1. InKS (001) in No. 63, slab thickness = 9.0 Å: hybrid DFT (HSE06) calculated smallest direct gap 1.774 eV
2. BiSb5Se6Te3 in No. 8: HSE06+D3(BJ) calculated smallest direct gap 0.793 eV, hole effective mass m_h* harmonically averaged over directions 0.301 m_e
3. AcHO2 (100) in No. 4, slab thickness = 8.5 Å: HISS calculated smallest direct gap 5.130 eV
4. dehydroxylated pyrophyllite (Al2O11Si4) in No. 2, 2D sheet, thickness of 2 layers: HSE06+D3 calculated smallest direct gap 6.221 eV
5. B2O9S2 in No. 5, 2D sheet, thickness of 3 layers: DFT (LDA) calculated smallest direct gap 7.686 eV
6. Cd5OS4 in I-4m2: hybrid DFT (HSE06) calculated smallest direct gap 1.709 eV
7. GaI4Na3 (100) in No. 139, slab thickness = 6.4 Å: hybrid DFT (HSE06) calculated smallest direct gap 3.546 eV
8. Al2GeMgN4 in No. 121: DFT (PBEsol) calculated smallest direct gap 3.276 eV